At the r2SCAN+SOC level, a (100)-oriented surface of BaCaGe [Pnma, #62] (film 4.2 angstroms in thickness) shows an electron affinity of 1.91 eV. At the PBEsol level, a (110)-oriented film of WRh8 (film thickness ~11 Å, {100}-oriented with respect to the parent cubic axes, Pt in place of the outermost Rh) shows a mean distance to the nearest neighbour of 2.646 Å, a height between the outermost atoms of 9.520 Å and a distance from a replaced site to the nearest atom of the rest of the film of 2.671 Å. At the r2SCAN+SOC level, the Lu_Y defect (next to 8 Mg and 6 Y) in SrMg5Y4 [P4/mmm, #123] (on 1 of 16 sublattice sites) (remark: doubtful: it includes the strain energy of another functional's geometry) shows a substitution energy of 0.19 eV. At the PBEsol0 level, ordered Ba0.75Ca0.25Se [Cmmm, #65] shows a calculated widest gap near the Fermi level of 3.347 eV and a calculated gap between filled and empty levels of 3.347 eV. At the PBEsol level, Pd4Ni5 [I4/mmm, #139] shows a density of states within about 0.4 eV of the Fermi level of 1.441 states/eV per atom, a spin polarisation near the Fermi level of -60.60 % and a largest spin moment on one atom of 0.836 μB. At the HSE06 level, Al4B2N2As3P [P1, #1] shows a mean distance from As to its nearest neighbour of 2.125 Å. According to LDA, the neutral Vac_Ag defect in Ag3O [P-31m, #162] (simulation box of 24 atoms) has a density of states within about 0.4 eV of the Fermi level of 0.365 states/eV per atom. At the HSE06 level, a (100) film of Ba3Al2Sn2 (about 11 Å thick, with Cd for the outermost Al) shows a calculated band gap of 0.00 eV. According to AM05, Sb substituting for P in InAl3N3P [Pm] (1 in 4) (remark: doubtful: the k-points may have missed a band edge, or a crossing of bands) has a calculated gap between filled and empty levels of 0.093 eV. According to r²SCAN, the neutral Co_Si defect in HfCoSi [Pnma, #62] (simulation box of 24 atoms) has a density of states within about 0.4 eV of the Fermi level of 0.682 states/eV per atom. According to HSE06, the Cu_Zn defect in ordered Cd0.5Zn0.5Se0.5Te0.5 [Pmn21, #31] (on 1 of 8 sublattice sites) has a calculated widest gap near the Fermi level of 1.234 eV and a calculated gap between filled and empty levels of 0.000 eV. At the r²SCAN level, a (010)-oriented surface of Ga2SSeTe [Cm, #8] (film 5.8 angstroms in thickness) shows an electron affinity of 3.96 eV. At the HSE06 level, a (110)-oriented surface of Hf2PdAu3 [P4mm, #99] (film 9.9 angstroms in thickness) shows a density of states within about 0.2 eV of the Fermi level of 0.379 states/eV per atom. According to PBEsol, a (10-10)-oriented surface of Ca2Mg6Y [P6/mmm, #191] (film 7.9 angstroms in thickness) has a work function of 3.39 eV. According to BEEF-vdW, the neutral Ta_W defect (site 3 of 3) in TaW3Mo2N6 [Cm, #8] (36-atom supercell, referenced to the pure elements) (remark: doubtful: it includes the strain energy of another functional's geometry) has a formation energy of -2.18 eV. At the HSE06 level, a (010)-oriented surface of MgNiSi [Pnma, #62] (film 9.9 angstroms in thickness) shows a density of states within about 0.2 eV of the Fermi level of 0.306 states/eV per atom. According to r²SCAN, the neutral Vac_Ag defect in Ag4BiSb [F-43m, #216] (24-atom supercell, referenced to the pure elements) (remark: doubtful) has a formation energy of 0.31 eV. At the v2-sregTM level, a (110)-oriented surface of Mg2Rh [I4/mmm, #139] (film 8.9 angstroms in thickness) shows a work function of 4.11 eV. At the PBEsol+SOC level, CoNi2Cu [R-3m] shows a magnetic moment of 0.68 μB per atom. At the PBEsol level, the In_Ge defect (site 1 of 3) in a sheet of ordered GeS0.25Se0.75 (on 1 of 16 sublattice sites) shows a lattice constant a of 7.830 Å, a lattice constant b of 8.090 Å, a height between the outermost atoms of 2.759 Å, a mean distance from the doped site to its 3 nearest neighbours of 2.732 Å and a change in area per atom of -0.018 %. According to HSE06, the neutral Vac_O defect (site 1 of 3) in Pb3Mn3P2TeO14 [P321, #150] (simulation box of 46 atoms) (remark: not the ground state) has a mean outward shift of the defect site's first shell of neighbours of -0.131 Å and a largest shift of a host atom of 0.757 Å. According to r²SCAN, TiNb5C2As2 [Amm2] has a formation energy of -0.79 eV per atom. According to r²SCAN, Si substituting for Al (next to 2 As and 2 P) in In6Al2P5As3 [P1] (1 in 4) (remark: doubtful) has a substitution energy of 2.03 eV. At the MS0 level, Lu substituting for Zr in ZrV2O7 [Pa-3] (1 in 4) shows a net spin moment of the cell of 0.999 μB and a largest spin moment on one atom of 0.063 μB.